Calculated properties

DFT-HSE06 run on monoclinic hafnium oxide (P2₁/c), Ca_{Hf}-S_{O} associate, charge +1, spin 1/2, on the O site with 3 Hf at a mean 2.08 Å, about C1 symmetry, nucleus: O with 3 Hf at 2.07 to 2.27 Å and 1 Ca at 2.33 Å, 3.27 Å from the atom with the most spin (remark: this charge is never the stable one) finished: ¹⁷O A-tensor eigenvalue of smallest magnitude = -1.05 MHz, intermediate-magnitude principal value of the ¹⁷O hyperfine tensor = -1.09 MHz, largest-magnitude principal value of the ¹⁷O hyperfine tensor = -8.01 MHz, core-polarization contribution to the ¹⁷O isotropic hyperfine coupling constant = 1.81 MHz